DFT results

initially unpassivated ZrN(100) with oxygen adsorbed to an areal density of 2.4 atoms/nm², reaction 1/2 O2(g) → O(surface), 0.84 nm² supercell | RPBE//r2SCAN+rVV10 (remark: not checked against measurements; a rebuilt layer, which a real surface needn't reach) | mean reaction energy between zero coverage and this coverage: -3.08 eV | mean differential reaction energy over the coverage step from 1.2 per nm² to this coverage: -2.95 eV
Ge(111) with one H on every top Ge atom after H→Cl exchange of 0.8 per nm², reaction H(surface) + 1/2 Cl2(g) → Cl(surface) + 1/2 H2(g), 1.25 nm² supercell | rev-vdW-DF2//r2SCAN+rVV10 (remark: r2SCAN+rVV10 missed its lab check on metals) | mean reaction energy between zero coverage and this coverage: -1.64 eV
S/NiSi(010) (coverage 10.6 atoms nm⁻², clean starting surface, Pnma cell with b shortest), reaction S(g) → S(surface), 1.13 nm² supercell | r2SCAN+rVV10 (remark: not checked against measurements; a rebuilt layer, which a real surface needn't reach; the starting surface has a lower form) | mean reaction energy between zero coverage and this coverage: -4.46 eV
Au(111) slab, initially bare, with Cl surface coverage of 3.4 atoms per square nanometre, reaction 1/2 Cl2(g) → Cl(surface), 0.87 nm² supercell | RPBE//r2SCAN+rVV10 (remark: r2SCAN+rVV10 missed its lab check) | mean reaction energy between zero coverage and this coverage: -0.52 eV | mean differential reaction energy over the coverage step from 1.1 per nm² to this coverage: -0.51 eV
α-quartz SiO2(10-10) with 7.6 vicinal silanols per nm², after replacing 0.8 OH per nm² by Cl, reaction OH(surface) + HCl(g) → Cl(surface) + H2O(g), 1.31 nm² supercell | RPBE//r2SCAN+rVV10 (remark: not checked against measurements) | mean reaction energy between zero coverage and this coverage: 0.55 eV
Ag(100) slab, initially bare, with F surface coverage of 6.0 atoms per square nanometre, reaction HF(g) → F(surface) + 1/2 H2(g), 1.33 nm² supercell | rev-vdW-DF2//r2SCAN+rVV10 (remark: r2SCAN+rVV10 missed its lab check) | mean reaction energy between zero coverage and this coverage: 0.11 eV
Rh(111) slab, initially bare, with S surface coverage of 1.3 atoms per square nanometre, reaction 1/2 S2(g) → S(surface), 0.75 nm² supercell | rev-vdW-DF2//r2SCAN+rVV10 (remark: r2SCAN+rVV10 missed its lab check; r2SCAN+rVV10's magnetism here may be an artefact) | mean reaction energy between zero coverage and this coverage: -3.16 eV
Br-substituted hydroxylated rutile SnO₂(110) (4.7 terminal and 4.7 bridge-bonded OH per nm², 9.3 OH per nm² replaced by Br), reaction OH(surface) + HBr(g) → Br(surface) + H2O(g), 1.29 nm² supercell | r2SCAN+rVV10 (remark: not checked against measurements; sensitive to the slab's thickness) | mean reaction energy between zero coverage and this coverage: 0.14 eV | mean differential reaction energy over the coverage step from 7.0 per nm² to this coverage: 0.98 eV
initially bare W(100), after adsorbing 20.0 F per nm², reaction 1/2 F2(g) → F(surface), 0.80 nm² cell | r2SCAN+rVV10 (remark: this method missed its lab check; a rebuilt layer, which a real surface needn't reach; r2SCAN+rVV10's magnetism here may be an artefact) | mean reaction energy between zero coverage and this coverage: -4.10 eV | mean differential reaction energy over the coverage step from 15.0 per nm² to this coverage: -2.92 eV
Ir(100) slab, initially bare, with I surface coverage of 3.4 atoms per square nanometre, reaction HI(g) → I(surface) + 1/2 H2(g), 1.18 nm² supercell | r2SCAN+rVV10 (remark: this method missed its lab check) | mean reaction energy between zero coverage and this coverage: -2.62 eV
Nb(110) slab, initially bare, with H surface coverage of 26.1 atoms per square nanometre, reaction H(g) → H(surface), 0.92 nm² supercell | RPBE//r2SCAN+rVV10 (remark: r2SCAN+rVV10 missed its lab check) | mean reaction energy between zero coverage and this coverage: -2.83 eV
H-terminated 4H-SiC(000-1) (one H per top C) with 9.2 H per nm² replaced by Cl, reaction H(surface) + HCl(g) → Cl(surface) + H2(g), 0.98 nm² supercell | r2SCAN+rVV10 (remark: this method missed its lab check on metals; a rebuilt layer, which a real surface needn't reach; on the hexagonally stacked one of this polytype's two terraces) | mean reaction energy between zero coverage and this coverage: 0.96 eV | mean differential reaction energy over the coverage step from 6.1 per nm² to this coverage: 0.99 eV